DFT results

According to r2SCAN+rVV10, Sr2Te5Cl2 (space group Cmcm) has a volume of 31 Å³ per atom.
According to HSE, Nb3 O10 Pa1 (space group P6mm) has a complexity factor of the holes in HSE06 of 2.8, a hole mass in HSE06, in the lightest direction of 1.00 mₑ, a hole mass in HSE06, in the heaviest direction of 3.97 mₑ, a least vertical distance from the holes' band to the next, near its edge, in HSE06 of 0.00 eV, an assured complexity factor of the holes in HSE06 of 2.8 and an assured density-of-states mass of the holes in HSE06 of 3.55 mₑ.
In experiments on TiTe2 (P-3m1), the formation enthalpy is -50.9 kcal/mol, or -0.736 eV/atom. At the optB86b-vdW level, 1T-titanium ditelluride (space group P-3m1) shows an energy of formation of -0.7 eV per atom.
At the r²SCAN level, Cu3SeS2 (space group Imm2) shows a spin polarisation of the current, negative for the minority spin of 0.00 %, a lowest plasma frequency of any direction of 4.63 eV, a highest plasma frequency of any direction of 5.55 eV, a resistivity times mean free path of 9.5 10⁻¹⁶ Ω m², a resistivity times mean free path, along the best axis of 8.3 10⁻¹⁶ Ω m² and a resistivity times mean free path, along the worst axis of 11.1 10⁻¹⁶ Ω m².
At the r2SCAN with the gap of HSE06, with independent particles level, zirconium titanate (space group P2/c) shows a film's extinction coefficient k at 193 nm of 1.13 and a film's refractive index n at 193 nm of 2.78.
According to r²SCAN, the (112) surface of Hf1 Ir2 Sb2 Zr1 (space group P-4m2) has a work function of 4.1 eV.
According to GGA-PBEsol, As2 Nb3 Te2 (space group P-3m1) has a logarithmic mean energy of the phonons that couple of 13.8 meV, a London penetration depth without defects of 97 nm, a coherence length without defects of 83 nm, a spread of the superconducting gap over the Fermi surface of 56 % and a product of λ and the phonons' mean square energy of 210 meV².
At the strained cells' stresses (r2SCAN+rVV10) level, barium diselenide (space group C2/c) (temperature: 600, bands: hse06, carriers: electrons, doping: 19) shows a longitudinal modulus, as AMSET was given it of 51 GPa.
According to r2SCAN+rVV10, the (010) surface of Cl2 Cs2 F2 Ge1 (space group Fmm2) has a surface energy of 0.2 J/m².
At the r2SCAN's bands fitted to HSE06's (with spin-orbit coupling) level, Bi1 Co2 In1 Nb2 (space group I-42d) (temperature: 900, bands: hse06, carriers: electrons, doping: 19) shows a band gap of the bands used, in HSE06 with spin-orbit coupling of 0.97 eV.
In experiments on K (Im-3m), the resistivity is 7.2 μΩ cm (295 K, residual resistivity subtracted). According to r²SCAN, K (space group P63/mmc) has a resistivity at 300 K of 3 μΩ cm.
According to r²SCAN, Cu3 Lu4 Sn4 Zn1 (space group P3m1) has a phonon-limited resistivity at 300 K along the best direction in r2SCAN of 22.03 μΩ cm.
At the GGA-PBEsol level, Ge7 Mg2 Ni9 (space group P-3m1) shows an energy of formation of -0.3 eV per atom.
According to linear response in r2SCAN, Ac3ThBi4 (space group R-3m) has an electron-phonon coupling λ in r2SCAN of 0.21.
At the r²SCAN level, Ge1 Re2 Si1 (space group P-6m2) shows an energy of formation of 0.0 eV per atom.
According to r2SCAN+rVV10, In2 S3 Se1 Zn1 (space group P2/m) has a shear modulus of 21 GPa and a Young's modulus of 54 GPa.